- AsMoP [C2/m, monoclinic], (110) surface, slab thickness = 8.9 Å: HSE12 (remark: doubtful: it includes the strain energy of another functional's geometry) E_surf 1.53 J m⁻²
- Ga4ScV2 [I4/mmm, tetragonal], (101) surface, slab thickness = 12.0 Å: PBEsol E_surf 1.77 J m⁻²
- Al2Ge4Sr3 [C2/m, monoclinic], (110) surface, slab thickness = 3.9 Å: optB88-vdW (remark: doubtful: it includes the strain energy of another functional's geometry) E_surf 0.84 J m⁻²
- Nb2W4Mo3 [P-3m1], (0001) surface, 8.2 Å film: PET-OMAD-S (machine-learned potential) E_surf 3.18 J m⁻²
- Rh6Ti5V [Immm, orthorhombic], (001) surface, slab thickness = 18.1 Å: BEEF-vdW (remark: doubtful: it includes the strain energy of another functional's geometry) E_surf 2.10 J m⁻²
- Al4CuRu [P4/mmm, tetragonal], (101) surface, slab thickness = 10.0 Å: PET-OMAD-S (machine-learned potential) E_surf 1.22 J m⁻²
- Ge2HfRh3 [P6_3/mmc, hexagonal], (10-10) surface, slab thickness = 7.3 Å: PET-MAD-S 1.6 (machine-learned potential) E_surf 1.92 J m⁻²
- Pd2B [Pnnm], (010) surface, 5.1 Å film: r2SCAN+SOC (remark: doubtful: it includes the strain energy of another functional's geometry) E_surf 1.75 J m⁻²